Relaxed structures from a DFT study of Bi at the Σ5 (001) twist grain boundary in bcc Mo

They can include metastable forms and reference structures, such as a clean host or a free molecule. Learned potentials proposed many of the starting structures, and made any amorphous part.

A periodic cell (BiMo163), relaxed in r2SCAN with the first 32 atoms held:
164
Lattice="9.9636 0 0 0 9.9636 0 -1.9842 1.9842 26.1971" pbc="T T T"
Mo 8.542 0.077 0
Mo 5.398 1.915 0
Mo 3.56 5.059 0
Mo 0.416 6.897 0
Mo 2.547 2.244 0.391
Mo 6.412 4.729 0.389
Mo 7.529 7.226 0.391
Mo 1.431 9.711 0.389
Mo 3.637 0.346 1.726
Mo 0.344 1.646 1.73
Mo 8.619 5.328 1.726
Mo 5.326 6.629 1.73
Mo 7.367 2.426 1.924
Mo 4.48 3.487 1.946
Mo 1.596 4.55 1.923
Mo 2.384 7.408 1.924
Mo 9.462 8.469 1.946
Mo 6.578 9.532 1.923
Mo 4.986 2.981 24.251
Mo 1.066 5.079 24.274
Mo 3.925 5.868 24.273
Mo 0.004 7.963 24.251
Mo 6.049 10.062 24.274
Mo -1.057 10.85 24.273
Mo 1.845 2.138 24.471
Mo -1.837 3.827 24.467
Mo 6.827 7.12 24.471
Mo 3.145 8.81 24.467
Mo 6.228 4.914 25.808
Mo -1.239 6.03 25.807
Mo 1.246 9.896 25.808
Mo 3.743 11.012 25.807
Mo 8.489 0.493 3.408
Mo 5.455 1.494 3.402
Mo 2.482 2.45 3.39
Mo 9.464 3.486 3.4
Mo 6.479 4.519 3.386
Mo 3.507 5.475 3.41
Mo 0.475 6.476 3.401
Mo 7.467 7.43 3.391
Mo 4.482 8.466 3.397
Mo 1.499 9.499 3.388
Mo 3.485 0.484 4.932
Mo 0.495 1.5 4.936
Mo 8.467 5.465 4.936
Mo 5.475 6.482 4.932
Mo 7.469 2.485 4.97
Mo 4.482 3.483 4.994
Mo 1.497 4.476 4.985
Mo 2.486 7.465 4.979
Mo 9.467 8.462 4.99
Mo 6.48 9.459 4.981
Mo 5.474 1.488 6.513
Mo 2.489 2.485 6.535
Mo -0.493 3.476 6.528
Mo 6.47 4.48 6.519
Mo 3.49 5.466 6.543
Mo 0.496 6.467 6.525
Mo 7.471 7.464 6.542
Mo 4.484 8.459 6.523
Mo 1.486 9.465 6.525
Mo 8.47 10.448 6.541
Mo 0.497 1.486 8.076
Mo 7.482 2.479 8.084
Mo 1.492 4.475 8.141
Mo 8.448 5.469 8.083
Mo 5.477 6.464 8.078
Mo 2.505 7.45 8.097
Mo -0.489 8.453 8.136
Mo 6.482 9.451 8.125
Mo 3.465 10.44 8.079
Mo 4.477 3.47 8.152
Mo 5.481 1.451 9.56
Mo -0.471 3.472 9.641
Mo 6.458 4.462 9.642
Mo 0.483 6.473 9.614
Mo 4.515 8.465 9.649
Mo 2.501 2.499 9.691
Mo 3.481 5.437 9.661
Mo 7.495 7.518 9.699
Mo 1.469 9.444 9.656
Mo 8.459 10.397 9.69
Mo 0.481 1.477 11.13
Mo 5.546 6.525 11.096
Mo 7.583 2.547 11.152
Mo 8.373 5.378 11.163
Mo 2.609 7.542 11.169
Mo 3.356 10.334 11.188
Mo 1.193 4.739 11.344
Mo -0.276 8.25 11.398
Mo 6.215 9.719 11.422
Mo 4.929 2.852 11.58
Mo 2.337 2.691 12.578
Bi 3.654 5.126 12.651
Mo 7.418 7.747 12.694
Mo 8.532 10.168 12.667
Mo 6.551 4.859 13.023
Mo -0.396 3.033 13.168
Mo 4.65 7.998 13.199
Mo 1.286 9.981 13.232
Mo 6.809 2.011 13.526
Mo -0.754 5.929 13.483
Mo 1.758 7.109 13.5
Mo 4.177 10.912 13.504
Mo -0.137 8.113 14.847
Mo 6.099 9.829 14.839
Mo 4.906 3.081 14.923
Mo 1.098 4.895 14.899
Mo 1.954 1.951 14.992
Mo 6.932 6.89 15.037
Mo 2.989 8.995 15.022
Mo -0.946 11.05 15.044
Mo 7.987 3.994 15.056
Mo 4.031 6.089 15.142
Mo 6.942 1.995 16.529
Mo 0.005 3.014 16.526
Mo 2.988 3.987 16.528
Mo 5.985 4.971 16.53
Mo -0.954 5.987 16.516
Mo 1.965 6.988 16.527
Mo 4.975 7.999 16.529
Mo 7.966 8.97 16.522
Mo 1.007 9.967 16.521
Mo 4.02 10.979 16.52
Mo 1.998 2.001 18.099
Mo 4.98 3.004 18.083
Mo 7.977 3.993 18.117
Mo 1.009 4.993 18.08
Mo 3.992 5.992 18.121
Mo 6.977 6.978 18.11
Mo -0.009 7.984 18.058
Mo 2.991 8.979 18.106
Mo 5.994 9.976 18.064
Mo -0.987 10.97 18.1
Mo 6.976 1.994 19.655
Mo 0.001 2.994 19.663
Mo 2.992 3.987 19.66
Mo 5.989 4.984 19.67
Mo -0.989 5.986 19.664
Mo 1.994 6.985 19.655
Mo 4.988 7.98 19.663
Mo 7.978 8.968 19.656
Mo 1.002 9.968 19.665
Mo 3.987 10.964 19.663
Mo 4.987 2.992 21.21
Mo 1.001 4.99 21.217
Mo 3.991 5.977 21.224
Mo 0.004 7.975 21.205
Mo 5.981 9.97 21.212
Mo -0.993 10.958 21.219
Mo 1.989 1.995 21.258
Mo 7.988 3.985 21.263
Mo 6.97 6.978 21.26
Mo 3.003 8.966 21.262
Mo 6.976 2.01 22.785
Mo 0.004 2.986 22.795
Mo 2.996 3.96 22.791
Mo 6.021 4.985 22.809
Mo -1.03 5.97 22.803
Mo 1.995 6.992 22.786
Mo 4.987 7.969 22.795
Mo 7.979 8.942 22.788
Mo 1.039 9.966 22.804
Mo 3.952 10.95 22.804

A periodic cell (BiMo163), relaxed in r2SCAN with the first 32 atoms held:
164
Lattice="9.9636 0 0 0 9.9636 0 -1.9842 1.9842 26.1971" pbc="T T T"
Mo 8.542 0.077 0
Mo 5.398 1.915 0
Mo 3.56 5.059 0
Mo 0.416 6.897 0
Mo 2.547 2.244 0.391
Mo 6.412 4.729 0.389
Mo 7.529 7.226 0.391
Mo 1.431 9.711 0.389
Mo 3.637 0.346 1.726
Mo 0.344 1.646 1.73
Mo 8.619 5.328 1.726
Mo 5.326 6.629 1.73
Mo 7.367 2.426 1.924
Mo 4.48 3.487 1.946
Mo 1.596 4.55 1.923
Mo 2.384 7.408 1.924
Mo 9.462 8.469 1.946
Mo 6.578 9.532 1.923
Mo 4.986 2.981 24.251
Mo 1.066 5.079 24.274
Mo 3.925 5.868 24.273
Mo 0.004 7.963 24.251
Mo 6.049 10.062 24.274
Mo -1.057 10.85 24.273
Mo 1.845 2.138 24.471
Mo -1.837 3.827 24.467
Mo 6.827 7.12 24.471
Mo 3.145 8.81 24.467
Mo 6.228 4.914 25.808
Mo -1.239 6.03 25.807
Mo 1.246 9.896 25.808
Mo 3.743 11.012 25.807
Mo 8.489 0.496 3.409
Mo 5.456 1.498 3.404
Mo 2.482 2.454 3.392
Mo 9.464 3.486 3.401
Mo 6.482 4.525 3.386
Mo 3.508 5.476 3.406
Mo 0.474 6.48 3.403
Mo 7.464 7.438 3.389
Mo 4.481 8.468 3.399
Mo 1.497 9.507 3.388
Mo 3.487 0.492 4.94
Mo 8.467 5.469 4.945
Mo 5.475 6.489 4.935
Mo 0.493 1.505 4.956
Mo 7.468 2.49 4.98
Mo 4.481 3.49 4.998
Mo 1.496 4.485 4.986
Mo 2.487 7.476 4.985
Mo 9.466 8.469 4.992
Mo 6.481 9.464 4.991
Mo 8.469 0.5 6.538
Mo 5.476 1.497 6.542
Mo 2.492 2.489 6.53
Mo -0.494 3.488 6.524
Mo 6.481 4.491 6.527
Mo 3.492 5.471 6.544
Mo 0.493 6.479 6.537
Mo 7.467 7.482 6.536
Mo 4.476 8.47 6.532
Mo 1.488 9.473 6.518
Mo 0.496 1.498 8.111
Mo 7.465 2.5 8.098
Mo 4.488 3.487 8.139
Mo 1.496 4.511 8.134
Mo 8.462 5.486 8.09
Mo 5.477 6.481 8.09
Mo 2.494 7.472 8.096
Mo -0.502 8.445 8.136
Mo 6.471 9.47 8.137
Mo 3.489 10.459 8.089
Mo 2.549 2.561 9.645
Mo -0.506 3.546 9.62
Mo 1.5 9.413 9.611
Mo 5.478 1.498 9.664
Mo 6.455 4.493 9.671
Mo 3.486 5.454 9.698
Mo 0.497 6.48 9.671
Mo 7.473 7.503 9.694
Mo 4.504 8.466 9.676
Mo 8.407 10.396 9.65
Mo 7.554 2.56 11.168
Mo 8.371 5.435 11.176
Mo 5.479 6.481 11.157
Mo 2.583 7.522 11.173
Mo 3.403 10.397 11.168
Bi 0.5 1.494 11.271
Mo 4.666 3.339 11.374
Mo 1.371 4.666 11.383
Mo -0.376 8.288 11.384
Mo 6.294 9.62 11.375
Mo 2.531 2.75 12.743
Mo 3.583 5.237 12.72
Mo 7.376 7.724 12.718
Mo 8.432 10.206 12.747
Mo 6.451 4.885 13.071
Mo 4.505 8.08 13.062
Mo -0.531 3.29 13.16
Mo 1.524 9.678 13.179
Mo 6.71 2.071 13.518
Mo -0.758 5.967 13.507
Mo 1.757 6.994 13.506
Mo 4.255 10.887 13.519
Mo 4.809 3.175 14.827
Mo 1.136 4.819 14.842
Mo 6.157 9.779 14.821
Mo -0.136 8.133 14.85
Mo 1.93 1.883 15.024
Mo 4.066 6.081 15.039
Mo 6.898 6.873 15.037
Mo -0.929 11.069 15.026
Mo 7.943 4.007 15.086
Mo 3.023 8.949 15.087
Mo 6.936 1.976 16.503
Mo -0.002 3.01 16.517
Mo 2.987 3.986 16.528
Mo 5.974 4.966 16.547
Mo -0.957 5.993 16.512
Mo 1.957 6.96 16.508
Mo 4.991 7.988 16.543
Mo 7.978 8.968 16.529
Mo 1.003 9.946 16.524
Mo 4.029 10.976 16.507
Mo 1.996 1.984 18.097
Mo 4.971 2.99 18.051
Mo 7.974 3.984 18.117
Mo 1.006 4.977 18.058
Mo 3.989 5.977 18.099
Mo 6.977 6.972 18.107
Mo -0.006 7.975 18.055
Mo 2.992 8.965 18.117
Mo 5.992 9.963 18.055
Mo -0.993 10.964 18.09
Mo 6.973 1.993 19.646
Mo 1.992 6.974 19.648
Mo 0.002 2.988 19.657
Mo 2.991 3.979 19.655
Mo 5.984 4.976 19.672
Mo -0.992 5.976 19.658
Mo 4.985 7.972 19.667
Mo 7.976 8.964 19.655
Mo 1.005 9.959 19.663
Mo 3.99 10.958 19.655
Mo 4.986 2.986 21.201
Mo 0.999 4.982 21.209
Mo 3.987 5.971 21.217
Mo 0.005 7.969 21.202
Mo 5.981 9.966 21.209
Mo -0.994 10.953 21.214
Mo 1.987 1.99 21.254
Mo 7.986 3.978 21.261
Mo 6.97 6.973 21.258
Mo 3.004 8.961 21.262
Mo 6.976 2.009 22.782
Mo 0.005 2.984 22.792
Mo 2.996 3.958 22.789
Mo 6.02 4.981 22.806
Mo -1.03 5.967 22.801
Mo 1.994 6.989 22.784
Mo 4.987 7.966 22.796
Mo 7.978 8.941 22.788
Mo 1.038 9.963 22.803
Mo 3.952 10.949 22.8

A slab (BiMo163), relaxed in r2SCAN with the first 32 atoms held:
164
Lattice="9.9636 0 0 0 9.9636 0 0 0 38.3" pbc="T T F"
Mo 6.091 0.108 15.738
Mo 8.925 0.887 15.743
Mo 5.013 2.987 15.703
Mo 1.109 5.09 15.738
Mo 3.943 5.869 15.743
Mo 0.031 7.969 15.703
Mo 1.841 2.189 15.95
Mo 8.189 3.787 15.952
Mo 6.823 7.171 15.95
Mo 3.207 8.769 15.952
Mo 3.747 1.057 17.239
Mo 6.282 4.921 17.241
Mo 8.729 6.039 17.239
Mo 1.3 9.903 17.241
Mo 6.525 2.136 17.725
Mo 3.495 3.86 17.706
Mo 1.543 7.118 17.725
Mo 8.477 8.842 17.706
Mo 9.441 1.721 18.032
Mo 0.591 4.265 18.031
Mo 4.458 6.703 18.032
Mo 5.572 9.247 18.031
Mo 1.653 2.368 19.405
Mo 8.374 3.621 19.4
Mo 6.635 7.35 19.405
Mo 3.392 8.603 19.4
Mo 7.506 0.505 19.589
Mo 4.61 1.551 19.585
Mo 5.417 4.436 19.588
Mo 2.524 5.487 19.589
Mo 9.592 6.533 19.585
Mo 0.435 9.418 19.588
Mo 8.782 1.109 6.5
Mo 2.248 1.884 6.504
Mo 4.795 3.099 6.502
Mo 8.229 3.88 6.504
Mo 0.808 5.09 6.501
Mo 4.245 5.867 6.501
Mo 6.788 7.077 6.504
Mo 0.258 7.858 6.502
Mo 2.805 9.074 6.504
Mo 6.235 9.849 6.5
Mo 1.019 0.007 7.944
Mo 4.034 0.987 7.944
Mo 6.995 1.999 7.941
Mo 0.05 2.979 7.94
Mo 3.01 3.99 7.943
Mo 6.027 4.973 7.946
Mo 8.989 5.984 7.946
Mo 2.043 6.967 7.943
Mo 5.003 7.978 7.94
Mo 8.021 8.959 7.941
Mo 6.015 0 9.538
Mo 9.001 0.993 9.538
Mo 5.013 2.987 9.535
Mo 8.009 3.982 9.549
Mo 1.027 4.985 9.538
Mo 4.025 5.973 9.538
Mo 7.007 6.975 9.549
Mo 0.039 7.97 9.535
Mo 2.03 1.991 9.55
Mo 3.022 8.967 9.55
Mo 4.016 0.996 11.111
Mo 7.006 1.994 11.098
Mo 0.036 2.988 11.098
Mo 3.025 3.981 11.099
Mo 6.019 4.979 11.109
Mo 8.997 5.978 11.109
Mo 2.027 6.976 11.099
Mo 5.016 7.97 11.098
Mo 8.009 8.964 11.098
Mo 1.035 9.962 11.111
Mo 6.014 0.006 12.674
Mo 9.001 0.988 12.675
Mo 2.018 1.996 12.721
Mo 5.015 2.99 12.665
Mo 8.017 3.98 12.721
Mo 1.027 4.992 12.673
Mo 4.024 5.967 12.674
Mo 6.997 6.977 12.721
Mo 0.036 7.969 12.665
Mo 3.032 8.962 12.721
Mo 7.007 2.013 14.229
Mo 0.034 2.987 14.222
Mo 3.026 3.965 14.23
Mo 2.025 6.994 14.23
Mo 5.016 7.972 14.222
Mo 8.007 8.946 14.229
Mo 1.073 0.006 14.261
Mo 3.977 0.988 14.26
Mo 6.052 4.99 14.26
Mo 8.962 5.968 14.259
Mo 7.504 5.486 21.05
Mo 2.521 0.505 21.054
Mo 9.501 1.538 21.057
Mo 6.526 2.493 21.064
Mo 3.499 3.496 21.066
Mo 0.529 4.455 21.056
Mo 4.518 6.518 21.054
Mo 1.544 7.476 21.063
Mo 8.481 8.479 21.063
Mo 5.508 9.437 21.053
Mo 1.527 2.489 22.63
Mo 8.5 3.502 22.622
Mo 6.509 7.47 22.616
Mo 3.517 8.486 22.622
Mo 7.504 0.506 22.658
Mo 4.515 1.504 22.659
Mo 5.507 4.49 22.658
Mo 2.52 5.486 22.658
Mo 9.499 6.483 22.659
Mo 0.527 9.474 22.658
Mo 2.519 0.506 24.201
Mo 9.496 1.508 24.2
Mo 6.51 2.5 24.191
Mo 3.514 3.492 24.206
Mo 0.529 4.49 24.2
Mo 7.503 5.487 24.193
Mo 4.514 6.488 24.193
Mo 1.528 7.481 24.19
Mo 8.498 8.476 24.199
Mo 5.509 9.473 24.192
Mo 7.502 0.51 25.801
Mo 4.518 1.51 25.801
Mo 1.526 2.499 25.823
Mo 8.496 3.489 25.794
Mo 5.508 4.491 25.8
Mo 2.513 5.49 25.803
Mo 9.502 6.485 25.8
Mo 6.508 7.481 25.764
Mo 3.513 8.478 25.793
Mo 0.532 9.474 25.801
Mo 6.507 2.5 27.311
Mo 7.516 5.484 27.336
Mo 4.508 6.471 27.334
Mo 1.525 7.482 27.31
Mo 8.503 8.492 27.337
Mo 5.494 9.48 27.333
Mo 2.515 0.508 27.36
Mo 9.494 1.508 27.357
Mo 3.517 3.492 27.36
Mo 0.532 4.494 27.357
Mo 6.506 7.481 28.883
Mo 7.47 0.521 28.959
Mo 4.516 1.529 28.976
Mo 1.523 2.499 29.028
Mo 8.497 3.475 28.975
Mo 5.54 4.481 28.961
Mo 2.497 5.492 28.976
Mo 9.508 6.518 28.96
Mo 3.504 8.449 28.959
Mo 0.55 9.471 28.975
Mo 6.508 2.502 30.318
Mo 1.525 7.484 30.316
Mo 2.684 0.549 30.406
Mo 9.536 1.344 30.404
Mo 3.474 3.655 30.404
Mo 0.364 4.455 30.404
Mo 7.541 5.625 30.412
Mo 4.649 6.453 30.411
Mo 8.36 8.517 30.413
Mo 5.468 9.344 30.41
Mo 6.504 7.486 31.79
Bi 1.522 2.502 32.216

A slab (BiMo163), relaxed in r2SCAN with the first 32 atoms held:
164
Lattice="9.9636 0 0 0 9.9636 0 0 0 38.3" pbc="T T F"
Mo 6.091 0.108 15.738
Mo 8.925 0.887 15.743
Mo 5.013 2.987 15.703
Mo 1.109 5.09 15.738
Mo 3.943 5.869 15.743
Mo 0.031 7.969 15.703
Mo 1.841 2.189 15.95
Mo 8.189 3.787 15.952
Mo 6.823 7.171 15.95
Mo 3.207 8.769 15.952
Mo 3.747 1.057 17.239
Mo 6.282 4.921 17.241
Mo 8.729 6.039 17.239
Mo 1.3 9.903 17.241
Mo 6.525 2.136 17.725
Mo 3.495 3.86 17.706
Mo 1.543 7.118 17.725
Mo 8.477 8.842 17.706
Mo 9.441 1.721 18.032
Mo 0.591 4.265 18.031
Mo 4.458 6.703 18.032
Mo 5.572 9.247 18.031
Mo 1.653 2.368 19.405
Mo 8.374 3.621 19.4
Mo 6.635 7.35 19.405
Mo 3.392 8.603 19.4
Mo 7.506 0.505 19.589
Mo 4.61 1.551 19.585
Mo 5.417 4.436 19.588
Mo 2.524 5.487 19.589
Mo 9.592 6.533 19.585
Mo 0.435 9.418 19.588
Bi 5.952 0.032 5.867
Mo 2.169 1.923 6.545
Mo 4.886 3.159 6.507
Mo 0.902 5.159 6.511
Mo 4.105 5.814 6.524
Mo 0.285 7.856 6.501
Mo 2.831 9.022 6.527
Mo 8.947 0.951 6.552
Mo 8.094 3.963 6.559
Mo 6.949 7.059 6.555
Mo 1.017 0.023 7.933
Mo 4.003 1.006 7.943
Mo 7.045 2.009 7.908
Mo 0.039 2.977 7.891
Mo 3.011 3.984 7.947
Mo 6.033 4.991 7.925
Mo 8.982 5.977 7.938
Mo 5.028 7.954 7.923
Mo 8.007 8.967 7.941
Mo 2.052 6.97 7.971
Mo 6.013 0.006 9.497
Mo 5.018 2.984 9.534
Mo 0.034 7.978 9.526
Mo 8.997 1.001 9.557
Mo 2.015 1.998 9.576
Mo 8.008 3.983 9.569
Mo 1.023 4.985 9.556
Mo 4.036 5.971 9.551
Mo 7.01 6.98 9.569
Mo 3.031 8.969 9.562
Mo 4.016 0.998 11.105
Mo 7.009 1.992 11.085
Mo 0.034 2.988 11.088
Mo 3.026 3.977 11.101
Mo 6.022 4.984 11.105
Mo 8.999 5.986 11.108
Mo 2.039 6.974 11.108
Mo 5.018 7.98 11.086
Mo 7.999 8.97 11.089
Mo 1.035 9.962 11.107
Mo 6.015 0.008 12.653
Mo 9.005 0.988 12.68
Mo 2.021 1.996 12.723
Mo 5.017 2.992 12.663
Mo 8.018 3.978 12.721
Mo 1.03 4.994 12.679
Mo 4.023 5.971 12.673
Mo 6.997 6.977 12.725
Mo 0.033 7.97 12.659
Mo 3.034 8.966 12.724
Mo 7.007 2.012 14.226
Mo 0.036 2.99 14.22
Mo 3.028 3.966 14.229
Mo 2.026 6.995 14.232
Mo 5.017 7.974 14.217
Mo 8.008 8.949 14.226
Mo 1.073 0.008 14.26
Mo 3.98 0.989 14.257
Mo 6.056 4.989 14.26
Mo 8.961 5.971 14.259
Mo 2.522 0.504 21.052
Mo 9.5 1.537 21.055
Mo 6.526 2.494 21.066
Mo 3.499 3.496 21.064
Mo 0.528 4.455 21.055
Mo 7.504 5.486 21.052
Mo 4.519 6.519 21.054
Mo 1.544 7.476 21.066
Mo 8.481 8.478 21.064
Mo 5.51 9.437 21.055
Mo 1.528 2.488 22.621
Mo 8.499 3.503 22.622
Mo 6.51 7.47 22.621
Mo 3.517 8.485 22.622
Mo 7.503 0.505 22.658
Mo 4.517 1.502 22.659
Mo 5.509 4.49 22.658
Mo 2.521 5.487 22.658
Mo 9.499 6.484 22.658
Mo 0.527 9.472 22.658
Mo 2.521 0.503 24.197
Mo 9.496 1.506 24.197
Mo 6.511 2.498 24.196
Mo 3.518 3.491 24.203
Mo 0.531 4.49 24.197
Mo 7.502 5.485 24.197
Mo 4.514 6.488 24.197
Mo 1.529 7.48 24.196
Mo 8.499 8.473 24.203
Mo 5.513 9.472 24.196
Mo 7.501 0.508 25.804
Mo 4.522 1.503 25.803
Mo 1.528 2.497 25.782
Mo 8.497 3.492 25.795
Mo 5.511 4.489 25.802
Mo 2.52 5.49 25.804
Mo 9.503 6.485 25.803
Mo 6.509 7.479 25.782
Mo 3.515 8.474 25.795
Mo 0.529 9.471 25.802
Mo 2.521 0.495 27.345
Mo 9.487 1.502 27.342
Mo 6.508 2.498 27.317
Mo 3.529 3.493 27.345
Mo 0.53 4.501 27.341
Mo 7.503 5.477 27.345
Mo 4.505 6.484 27.342
Mo 1.527 7.48 27.317
Mo 8.511 8.475 27.345
Mo 5.512 9.483 27.341
Mo 1.526 2.497 28.899
Mo 6.508 7.479 28.899
Mo 7.484 0.515 28.982
Mo 4.524 1.522 28.984
Mo 8.492 3.476 28.983
Mo 5.531 4.482 28.982
Mo 2.502 5.496 28.982
Mo 9.506 6.504 28.984
Mo 3.51 8.457 28.983
Mo 0.549 9.464 28.982
Mo 6.509 2.5 30.324
Mo 1.527 7.482 30.324
Mo 2.535 0.636 30.422
Mo 9.627 1.489 30.421
Mo 3.389 3.51 30.424
Mo 0.515 4.362 30.42
Mo 7.516 5.618 30.422
Mo 4.645 6.471 30.422
Mo 8.37 8.491 30.424
Mo 5.497 9.344 30.42
Mo 1.526 2.501 31.806
Mo 6.508 7.483 31.806

A slab (BiMo163), relaxed in r2SCAN with the first 32 atoms held:
164
Lattice="9.9636 0 0 0 9.9636 0 0 0 38.3" pbc="T T F"
Mo 6.091 0.108 15.738
Mo 8.925 0.887 15.743
Mo 5.013 2.987 15.703
Mo 1.109 5.09 15.738
Mo 3.943 5.869 15.743
Mo 0.031 7.969 15.703
Mo 1.841 2.189 15.95
Mo 8.189 3.787 15.952
Mo 6.823 7.171 15.95
Mo 3.207 8.769 15.952
Mo 3.747 1.057 17.239
Mo 6.282 4.921 17.241
Mo 8.729 6.039 17.239
Mo 1.3 9.903 17.241
Mo 6.525 2.136 17.725
Mo 3.495 3.86 17.706
Mo 1.543 7.118 17.725
Mo 8.477 8.842 17.706
Mo 9.441 1.721 18.032
Mo 0.591 4.265 18.031
Mo 4.458 6.703 18.032
Mo 5.572 9.247 18.031
Mo 1.653 2.368 19.405
Mo 8.374 3.621 19.4
Mo 6.635 7.35 19.405
Mo 3.392 8.603 19.4
Mo 7.506 0.505 19.589
Mo 4.61 1.551 19.585
Mo 5.417 4.436 19.588
Mo 2.524 5.487 19.589
Mo 9.592 6.533 19.585
Mo 0.435 9.418 19.588
Bi 2.008 2.037 5.857
Mo 1.046 5.208 6.507
Mo 7.092 7.183 6.506
Mo 9.887 7.708 6.493
Mo 6.099 9.762 6.518
Mo 9.007 1.016 6.558
Mo 5.037 3.007 6.553
Mo 7.996 3.965 6.567
Mo 4.004 5.915 6.559
Mo 3.005 9.072 6.551
Mo 1.034 0.005 7.94
Mo 4.029 0.988 7.929
Mo 7.017 1.999 7.901
Mo 9.962 2.993 7.903
Mo 3.044 4.006 7.917
Mo 6.009 4.971 7.916
Mo 2.046 7 7.923
Mo 4.997 7.962 7.923
Mo 8.986 5.947 7.974
Mo 8.025 8.986 7.966
Mo 6.011 0.008 9.538
Mo 2.031 2.001 9.506
Mo 1.032 4.979 9.537
Mo 0.046 7.972 9.53
Mo 9.01 1.002 9.564
Mo 5.014 2.991 9.55
Mo 7.99 3.975 9.583
Mo 4.021 5.978 9.565
Mo 7 6.976 9.563
Mo 3.029 8.976 9.566
Mo 1.038 0.009 11.098
Mo 4.008 1.001 11.098
Mo 7.005 1.993 11.092
Mo 0.036 2.989 11.084
Mo 3.027 3.983 11.088
Mo 6.014 4.981 11.104
Mo 8.997 5.968 11.118
Mo 2.026 6.984 11.092
Mo 5.015 7.977 11.097
Mo 8.018 8.963 11.105
Mo 6.01 0.009 12.67
Mo 9.002 0.99 12.681
Mo 2.019 1.997 12.697
Mo 5.016 2.992 12.668
Mo 8.018 3.978 12.725
Mo 1.029 4.994 12.671
Mo 4.019 5.967 12.678
Mo 6.998 6.978 12.725
Mo 0.033 7.974 12.659
Mo 3.033 8.962 12.724
Mo 7.008 2.011 14.229
Mo 0.037 2.99 14.216
Mo 3.025 3.964 14.226
Mo 2.026 6.994 14.226
Mo 5.017 7.973 14.222
Mo 8.009 8.946 14.232
Mo 1.073 0.009 14.253
Mo 3.976 0.989 14.255
Mo 6.053 4.989 14.257
Mo 8.963 5.968 14.262
Mo 2.523 0.504 21.051
Mo 9.501 1.536 21.055
Mo 6.527 2.493 21.066
Mo 3.5 3.496 21.064
Mo 0.529 4.454 21.054
Mo 7.505 5.486 21.051
Mo 4.519 6.518 21.054
Mo 1.545 7.475 21.066
Mo 8.481 8.478 21.064
Mo 5.51 9.437 21.055
Mo 1.528 2.488 22.621
Mo 8.499 3.503 22.622
Mo 6.51 7.469 22.621
Mo 3.518 8.484 22.622
Mo 7.503 0.505 22.658
Mo 4.517 1.502 22.658
Mo 5.509 4.49 22.658
Mo 2.522 5.486 22.658
Mo 9.499 6.483 22.658
Mo 0.527 9.472 22.658
Mo 2.521 0.502 24.197
Mo 9.496 1.506 24.197
Mo 6.511 2.498 24.196
Mo 3.518 3.491 24.202
Mo 0.531 4.489 24.196
Mo 7.503 5.484 24.197
Mo 4.515 6.488 24.196
Mo 1.53 7.479 24.196
Mo 8.499 8.473 24.203
Mo 5.513 9.471 24.196
Mo 7.502 0.508 25.804
Mo 4.522 1.503 25.803
Mo 1.528 2.497 25.782
Mo 8.497 3.492 25.795
Mo 5.511 4.488 25.802
Mo 2.52 5.49 25.804
Mo 9.504 6.484 25.802
Mo 6.51 7.479 25.782
Mo 3.515 8.474 25.795
Mo 0.53 9.47 25.802
Mo 2.521 0.495 27.344
Mo 9.487 1.502 27.342
Mo 6.509 2.497 27.317
Mo 3.529 3.493 27.344
Mo 0.53 4.501 27.341
Mo 7.503 5.477 27.344
Mo 4.505 6.484 27.342
Mo 1.527 7.479 27.317
Mo 8.511 8.475 27.344
Mo 5.512 9.483 27.341
Mo 1.526 2.496 28.899
Mo 6.508 7.478 28.899
Mo 7.484 0.514 28.982
Mo 4.525 1.522 28.984
Mo 8.492 3.475 28.982
Mo 5.531 4.481 28.982
Mo 2.502 5.496 28.982
Mo 9.507 6.504 28.984
Mo 3.51 8.457 28.982
Mo 0.549 9.463 28.982
Mo 6.51 2.499 30.324
Mo 1.528 7.481 30.324
Mo 2.535 0.635 30.422
Mo 9.626 1.488 30.421
Mo 3.389 3.509 30.423
Mo 0.514 4.361 30.42
Mo 7.516 5.617 30.422
Mo 4.645 6.47 30.421
Mo 8.37 8.491 30.423
Mo 5.496 9.343 30.42
Mo 1.526 2.5 31.806
Mo 6.508 7.482 31.806
